Simulation summary

| Formula | System | Theory | Remark | Total binding energy of the two co-adsorbed molecules before reaction (negative if bound) [eV] |
|---|---|---|---|---|
| methyl-capped low-cristobalite SiO2(101) with 2.4 trimethylsiloxyl groups and 2.4 OH per nm² | etch step (*O)Si(CH3)3 + HF(g) + NH3(g) → *OH + NH3(g) + SiF(CH3)3(g) (HF breaking the last Si-O back bond, with NH3 as the proton's relay), 1.63 nm² cell | ωB97M-V//r2SCAN+rVV10 | not checked against measurements; a proton is already shared or passed in the adsorbed state | -1.35 |